Simulation summary

According to harmonic transition-state theory on rev-vdW-DF2, the surface reaction BCl* + H* → HCl* + B* on the W(110) surface (remark: this method missed its lab check on barriers; the path may rise further; only an estimate, as no saddle converged) has a common logarithm of the rate constant of the forward reaction in s⁻¹ per site, at 200 °C and unit coverages of -5.7, a common logarithm of the rate constant of the forward reaction in s⁻¹ per site, at 300 °C and unit coverages of -2.1 and a common logarithm of the rate constant of the forward reaction in s⁻¹ per site, at 400 °C and unit coverages of 0.4.

According to PBE0-D3(BJ)//ωB97X-D3(BJ), the gas-phase ion-pair dissociation e⁻ + HfOBr → HfO⁺ + Br⁻ + e⁻ (remark: not checked against measurements) has a thermochemical onset at 0 K of 8.24 eV.

At the HSE06 ΔSCF on r²SCAN+rVV10 geometries level, a Br atom (in Br3Hf; bonded to Hf) of the adsorbed product of the step O-H* + HfBr4 → O-HfBr3* + HBr on hydroxylated monoclinic HfO2(-111) surface (2.3 terminal OH/nm², 2.3 bridging OH/nm²) (coverage 0.76 per nm²) (remark: not checked against measurements; the product may have lower forms) shows a Br 3d5/2 XPS chemical shift referenced to the Br atom bonded to Hf in the free HfBr4 molecule of -2.19 eV.

At the HSE06 + one-dimensional multiphonon theory level, a Co_Ga center in InGaZnO4 [P2/m] (with its cations ordered, net spin 3 μB at charge +1 and 4 μB at charge 0) (remark: the spin is unsure; other routes probably dominate; such values missed their lab check badly, and real capture can be far faster) shows a direct nonradiative multiphonon electron capture cross section at T = 300 K, initial charge state +1 of 2.2e-21 cm², a direct nonradiative multiphonon electron capture cross section at T = 150 K, initial charge state +1 of 4.5e-22 cm², a direct nonradiative multiphonon electron capture cross section at T = 450 K, initial charge state +1 of 1.2e-20 cm², an electron capture coefficient Cn at 300 K by direct multiphonon capture, initial charge state +1 of 5e-14 cm³/s and a thermal activation energy of σn near 300 K, electron capture at q = +1 of 0.10 eV.

According to r2SCAN, S substituting for Al at the Σ5 (310)[001] symmetric tilt grain boundary in NiAl with the CsCl structure (most stable site, one solute atom per 0.78 nm²) has a minimum S-Ni distance from the solute of 2.24 Å, a minimum S-Al distance from the solute of 2.45 Å and an atomic volume of the S solute (Voronoi) of 12.8 Å³.

At the transition-state theory on r²SCAN+rVV10 level, the reaction O-[C4H12NSi]* + MoOF4 → O-MoOF3* + [C4H12NSi]F at a full inhibitor layer of bis(dimethylamino)dimethylsilane (bound by SiMe2(NMe2)2 + H* → SiC4H12N* + C2H7N; 2.1 per nm²) on a-SiO2 (4.1 OH/nm²) (1.45 nm² cell, gas at 10 Pa) (remark: not checked against measurements; one patch of a glass that a learned potential made; the slab has a lower form; with estimated vibrations) shows a lg(A/s⁻¹) for the forward reaction of the adsorbed reactant, T = 400 °C of 13.2 and a decadic logarithm of the rate coefficient in s⁻¹ for reaction out of the adsorbed state at 400 °C of -2.2.

At the HSE06 on r²SCAN geometries level, a Zn atom (bonded to 5 O at 2.00 to 2.24 Å) in amorphous InGaZnO_x (In/Ga/Zn molar ratio 1/2/1) (defect-free, quenched sample 4) (remark: such values missed their lab check; a learned potential made the glass) shows a ⁶⁷Zn quadrupolar coupling constant C_Q of 22.2 MHz.

At the HSE06 ΔSCF on r²SCAN geometries level, a H_i center in HfSiO4 [I41/amd] (charge -1, atom: Si with 1 H at 1.60 Å and 4 O at 1.66 to 1.72 Å, 1.6 Å from the defect) (remark: such values missed their lab check; the frozen core may make Si's shifts 10 to 20% too large) shows an EB(Si 2p) − EB(Si 2p, perfect crystal) of -0.66 eV.